DFT results

r2SCAN+rVV10 predicts that C4 Si1 Ti2 V1 (P3m1) (ε_[11-20] = -0.5%, uniaxial) has a density of electronic states g(E) within roughly 0.2 eV on either side of the Fermi level of 0.316 states/eV per atom.